DFT results

Crystal  System  Functional  Remark  Spin magnetic moment within the atom-centered spheres of the H2O at 16.3 fs into the trajectory [Bohr magnetons]  Spin magnetic moment within the atom-centered spheres of the H2O at 32.8 fs into the trajectory [Bohr magnetons]  Spin magnetic moment within the atom-centered spheres of the H2O at 52.3 fs into the trajectory [Bohr magnetons]  Spin magnetic moment within the atom-centered spheres of the H2O at 74.8 fs into the trajectory [Bohr magnetons]  Spin magnetic moment within the atom-centered spheres of the H2O at 98.8 fs into the trajectory [Bohr magnetons]  Spin magnetic moment within the atom-centered spheres of the H2O at 125.8 fs into the trajectory [Bohr magnetons]
OH-terminated a-Al2O3, reconstructed, then dosed with HF at 5.4 nm⁻²  recoil ejection of H2O from the surface, H2O with no covalent bonds to the surface and its O 0.96 Å below the highest atom, kicked as a whole along the outward normal with 1.136 eV, 1.11 nm² cell, 0 K, single trajectory  r2SCAN molecular dynamics  may be off, as the trajectory didn't conserve energy well; a learned potential made the glass  0.00  0.00  0.00  0.00  0.00  0.00